crystal, symmetry, case, theory, remark, workfunction [eV]
BaRhB (100) surface, P4/nmm, thickness t = 9.7 Å, DFT (LDA), -, 2.37
Pd6Sn2Si, -, "(10-10) slab, around 12 Å in thickness, indices relative to the ordered structure's axes, outermost Pd exchanged for Ag", DFT (r2SCAN), -, 4.41
Cr3Pd2, I4/mmm, "(110) surface, 5.9 Å film", DFT (r2SCAN), "doubtful: the cells may be in different spin or electronic states, so their differences needn't come from the stated change", 4.67
CaPtGa2, -, "(010) slab, thickness ≈ 10 Å, Sr substituted for the outermost Ca", DFT (r2SCAN), -, 2.25
Au2SnBi (100) surface, Pmmn, thickness t = 8.8 Å, v2-sregTM, -, 4.35
AgCu3 (001) surface, Imma, thickness t = 14.7 Å, hybrid DFT (HSE06), -, 4.39
TaCuZn2, P4mm, "(110) surface, 7.9 Å film", DFT (r2SCAN), -, 4.39
TaPd5Al4 (110) surface, P4/mmm, thickness t = 8.4 Å, optPBE-vdW, -, 4.79
GdGa2 (11-20) surface, P6/mmm, thickness t = 6.3 Å, DFT-PBEsol, -, 4.14
CaMgYZn (110) surface, P4mm, thickness t = 7.6 Å, DFT (r2SCAN), -, 3.17
TaCoNiSi3 (11-20) surface, R3m, thickness t = 7.7 Å, SOGGA, -, 4.52
BaMg2Si2 (100) surface, I4/mmm, thickness t = 9.2 Å, hybrid DFT (HSE06), -, 3.00
CaScTiPt2 (100) surface, I-4m2, thickness t = 10.9 Å, hybrid DFT (HSE06), -, 3.30
SrAuP (100) surface, Immm, thickness t = 6.4 Å, DFT-PBEsol, -, 3.60
Mg4PdAl, -, "(100) film, about 10 Å thick, with Ag for the outermost Mg", DFT-PBEsol, -, 4.43
CaZn (110) surface, Pm-3m, thickness t = 15.3 Å, DFT-PBEsol, -, 3.14